Computed values

CoIr₃Sb₄Te₄ [No. 146], +2.4% (0001) biaxial strain | PET-OMat-S (machine-learned potential) (remark: without LO-TO splitting) | highest optical phonon frequency at Γ 206 cm-1
monoclinic Ga₂O₃, -2% (001) biaxial strain | DFT-r2SCAN (remark: without LO-TO splitting) | highest optical phonon frequency at Γ 773 cm-1 [experiment: unstrained Ga2O3 (β, C2/m): highest zone-centre phonon = 772 cm⁻¹ (298 K, Ag(10), highest Raman-active mode)]
MgCd₃S₄ [No. 215] | rev-vdW-DF2 (remark: without LO-TO splitting) | highest optical phonon frequency at Γ 331 cm-1
ZrNbSn [I4/mmm], +2% biaxial strain in the (110) plane | DFT-PBEsol (remark: without LO-TO splitting) | highest optical phonon frequency at Γ 234 cm-1
Mo5Ru3 [P4/mmm] | DFT-PBEsol (remark: without LO-TO splitting) | highest optical phonon frequency at Γ 237 cm-1
Cs₂N₃Br [No. 127] | DFT-PBEsol (remark: without LO-TO splitting) | highest optical phonon frequency at Γ 2160 cm-1
H3OI [R3m] | rVV10 (remark: doubtful: it relaxed to a cell whose proportions differ from the given one's by over 8%; without LO-TO splitting) | highest optical phonon frequency at Γ 2807 cm-1
PtNi2 [Cmcm] | DFT-r2SCAN (remark: without LO-TO splitting) | highest optical phonon frequency at Γ 255 cm-1
CsNa₂RhCl₆ [No. 148] | DFT-r2SCAN (remark: without LO-TO splitting) | highest optical phonon frequency at Γ 310 cm-1
Pb₂SnBr₆ [No. 166] | r²SCAN+rVV10 (remark: without LO-TO splitting) | highest optical phonon frequency at Γ 160 cm-1
In₃BP₃As [No. 38] | PET-MAD-S 1.6 (machine-learned potential) (remark: without LO-TO splitting) | highest optical phonon frequency at Γ 585 cm-1
Al3Pt [Pm-3m] | DFT-PBEsol (remark: without LO-TO splitting) | highest optical phonon frequency at Γ 347 cm-1
LaAlTe₂ [No. 6], -2.4% uniaxial strain parallel to [001] | PET-OMat-S (machine-learned potential) (remark: without LO-TO splitting) | highest optical phonon frequency at Γ 276 cm-1
MgSc₂HfO₆ [No. 148] | DFT-PBEsol (remark: without LO-TO splitting) | highest optical phonon frequency at Γ 651 cm-1
Y₃IrNi₂ [No. 123] | MACE-MPA-0 (machine-learned potential) (remark: without LO-TO splitting) | highest optical phonon frequency at Γ 170 cm-1
Pb3CdS2Se2 [R3m], -1.5% uniaxial strain along [11-20] | PET-OMAD-S (machine-learned potential) (remark: without LO-TO splitting) | highest optical phonon frequency at Γ 221 cm-1
YPb2 [Cmcm], -1.5% biaxial strain in the (100) plane | DFT-r2SCAN (remark: without LO-TO splitting) | highest optical phonon frequency at Γ 154 cm-1
CsIrS₂ [No. 194] | SOGGA11 (remark: without LO-TO splitting) | highest optical phonon frequency at Γ 327 cm-1
Sc2ZnGeN4 [I-4] | PET-OMAD-S (machine-learned potential) (remark: without LO-TO splitting) | highest optical phonon frequency at Γ 677 cm-1
Ca2SF2 [P-3m1] | DFT-PBEsol (remark: without LO-TO splitting) | highest optical phonon frequency at Γ 326 cm-1
Mg₃BN₃ [No. 123], +2% strain along [001], no Poisson relaxation | PET-OMAD-S (machine-learned potential) (remark: without LO-TO splitting) | highest optical phonon frequency at Γ 1716 cm-1
HfZrS₂Te₂ [No. 8] | rVV10 (remark: without LO-TO splitting) | highest optical phonon frequency at Γ 293 cm-1
MoNi₂ [No. 191] | WC (remark: without LO-TO splitting) | highest optical phonon frequency at Γ 335 cm-1
Zn₆HgSe₃Te₄ [No. 160] | DFT-PBEsol (remark: without LO-TO splitting) | highest optical phonon frequency at Γ 226 cm-1